Computed values

r²SCAN+rVV10 predicts that W(110) bonded to Co-terminated CoSi(111) has a work of separation of 4.57 J/m^2, an adhesion work (no more than twice the surface energy of the metal) of 4.57 J/m^2, a Young contact angle θY of 80 degrees and an interfacial separation of 1.74 Å.
r²SCAN+rVV10 gives Na(110) on BaF2(111) (fluorite structure) (remark: this method failed a lab check: a work of adhesion's change between two substrates) a work of separation of 0.26 J/m^2, an adhesion work (no more than twice the surface energy of the metal) of 0.26 J/m^2 and a Young contact angle θY of 90 degrees.
r²SCAN+rVV10 predicts that a film of Ni3Sn4(20-1) [C2/m] on NbAu2(11-20) [P6/mmm] has a work of separation of 2.78 J/m^2, a shortest film–substrate distance of 2.54 Å and a Φ(film) − Φ(substrate) of -0.75 eV.
r²SCAN+rVV10 gives I4/mcm W2B(211) on I4/mcm W5Si3(110) a work of separation of 5.11 J/m^2, a shortest film–substrate distance of 2.08 Å and a Φ(film) − Φ(substrate) of 0.21 eV.
r²SCAN+rVV10 gives Fm-3m YSe(100) on Pm-3m PrHg(100) a work of separation of 1.21 J/m^2, a shortest film–substrate distance of 2.95 Å and a Φ(film) − Φ(substrate) of -0.40 eV.
r²SCAN+rVV10 predicts that Pd(111) on SiO2(110) (rutile structure) (remark: this method failed a lab check: a work of adhesion's change between two substrates) has a work of separation of 0.97 J/m^2, an adhesion work (no more than twice the surface energy of the metal) of 0.97 J/m^2 and a Young contact angle θY of 119 degrees.
r²SCAN+rVV10 gives R3m CsGeI3(11-20) on R-3m RbSmS2(10-14) a work of separation of 0.17 J/m^2, a shortest film–substrate distance of 3.32 Å and an interface dipole of 0.17 eV.
r²SCAN+rVV10 gives a film of SrMg2N2(0001) [P-3m1] on CdSe(110) [F-43m] a work of separation of 0.67 J/m^2, a shortest film–substrate distance of 2.30 Å and an interface dipole of -1.85 eV.
r²SCAN+rVV10 gives a film of ZnS(110) [F-43m] on Ca2SnO4(101) [Pbam] a work of separation of 0.87 J/m^2, a shortest film–substrate distance of 1.95 Å and an interface dipole of 1.63 eV.
r²SCAN+rVV10 gives a film of Zr5Te4(100) [I4/m] on Gd2O3(110) [Ia-3] (remark: this method failed a lab check: work of separation) a work of separation of 0.83 J/m^2.
r²SCAN+rVV10 predicts that a film of CuTe(001) [Pmmn] on HfSiO4(100) [I41/amd] (remark: this method failed a lab check: work of separation) has a work of separation of 0.33 J/m^2.
r²SCAN+rVV10 predicts that a film of LaYO3(100) [Pnma] on PbZrO3(100) [Pbam] has a work of separation of 0.97 J/m^2, a shortest film–substrate distance of 2.11 Å and an interface dipole of -0.75 eV.
r²SCAN+rVV10 predicts that Ni(001) bonded to Ti-terminated CaTiO3(010) (remark: this method failed a lab check: a work of adhesion's change between two substrates) has a work of separation of 1.90 J/m^2, an adhesion work (no more than twice the surface energy of the metal) of 1.90 J/m^2 and a Young contact angle θY of 110 degrees.
r²SCAN+rVV10 gives Pnma LaScO3(001) on Pm-3m BaSnO3(110) a work of separation of 3.23 J/m^2, a shortest cross-interface distance d_min of 2.03 Å and an interface dipole of -0.18 eV.
r²SCAN+rVV10 gives a film of BeSe(110) [F-43m] on CdTe(110) [F-43m] a work of separation of 0.20 J/m^2, a shortest film–substrate distance of 2.56 Å and an interface dipole of 0.31 eV.
r²SCAN+rVV10 predicts that CuPd(110) bonded to Ni2B(112) has a work of separation of 3.83 J/m^2, an adhesion work (no more than twice the surface energy of the metal) of 3.83 J/m^2, a Young contact angle θY of 16 degrees and an interfacial separation of 1.54 Å.
r²SCAN+rVV10 gives P42/mnm MgF2(110) on I41/amd ScVO4(100) a work of separation of 0.92 J/m^2, a shortest film–substrate distance of 2.01 Å and an interface dipole of 0.06 eV.
r²SCAN+rVV10 gives a film of TbAs(100) [Fm-3m] on NiB(010) [Cmcm] a work of separation of 1.69 J/m^2, a shortest film–substrate distance of 2.57 Å and a Φ(film) − Φ(substrate) of -1.14 eV.
r²SCAN+rVV10 predicts that the PdSeO3 bilayer has a work of separation of 0.404 J/m^2, an interfacial shear stiffness of 40.4 GPa/nm and a z_min(upper-layer nuclei) − z_max(lower-layer nuclei) of 2.088 Å.
r²SCAN+rVV10 predicts that Fm-3m La(110) on Immm Sr2PdO3(001) (remark: this method failed a lab check: work of separation) has a work of separation of 1.61 J/m^2.
r²SCAN+rVV10 gives a film of Ti2AlC(0001) [P63/mmc] on Ta3N5(001) [Cmcm] (remark: this method failed a lab check: work of separation) a work of separation of 4.93 J/m^2.
r²SCAN+rVV10 predicts that a film of B13C2(0001) [R-3m] on InGaN2(010) [Pmc21] [wurtzite (10-10)] (remark: this method failed a lab check: work of separation) has a work of separation of 3.44 J/m^2.
r²SCAN+rVV10 gives a film of CrN(100) [Fm-3m] on InN(11-20) [P63mc] a work of separation of 1.66 J/m^2, a shortest film–substrate distance of 2.08 Å and an interface dipole of -0.49 eV.
r²SCAN+rVV10 gives a film of Co(111) [Fm-3m] on Ti2GaN(0001) [P63/mmc] a work of separation of 5.18 J/m^2, a shortest film–substrate distance of 2.37 Å and a Φ(film) − Φ(substrate) of 0.04 eV.
r²SCAN+rVV10 gives Ti(0001) bonded to CaF2(110) (remark: this method failed a lab check: a work of adhesion's change between two substrates) a work of separation of 0.94 J/m^2, an adhesion work (no more than twice the surface energy of the metal) of 0.94 J/m^2 and a Young contact angle θY of 128 degrees.
r²SCAN+rVV10 predicts that a film of As2Se3(010) [P21/c] on ZnWO4(110) [P2/c] has a work of separation of 0.27 J/m^2, a shortest film–substrate distance of 2.57 Å and an interface dipole of -0.40 eV.
r²SCAN+rVV10 gives a film of Zr5Te6(10-11) [P-3m1] on Pt(100) [Fm-3m] a work of separation of 3.00 J/m^2, a shortest film–substrate distance of 2.57 Å and a Φ(film) − Φ(substrate) of -1.76 eV.
r²SCAN+rVV10 gives Ru(0001) bonded to polar orthorhombic hafnia-structured ZrO2(110) (remark: this method failed a lab check: a work of adhesion's change between two substrates) a work of separation of 1.94 J/m^2, an adhesion work (no more than twice the surface energy of the metal) of 1.94 J/m^2 and a Young contact angle θY of 114 degrees.
r²SCAN+rVV10 gives a film of BaMoO3(111) [Pm-3m] on PtSe2(0001) [P-3m1] a work of separation of 1.68 J/m^2, a shortest film–substrate distance of 2.34 Å and a Φ(film) − Φ(substrate) of -0.95 eV.
r²SCAN+rVV10 gives CuZn(110) bonded to MgB2(10−11) a work of separation of 2.39 J/m^2, an adhesion work (no more than twice the surface energy of the metal) of 2.39 J/m^2, a Young contact angle θY of 61 degrees and an interfacial separation of 1.83 Å.
r²SCAN+rVV10 predicts that a film of CuAl2(211) [I4/mcm] on Fe(110) [Im-3m] has a work of separation of 4.01 J/m^2, a shortest film–substrate distance of 2.38 Å and a Φ(film) − Φ(substrate) of -0.70 eV.
r²SCAN+rVV10 gives Na(110) bonded to Al-terminated Ta2AlC(0001) a work of separation of 1.14 J/m^2, an adhesion work (no more than twice the surface energy of the metal) of 0.53 J/m^2, a Young contact angle θY of 0 degrees and an interfacial separation of 2.68 Å.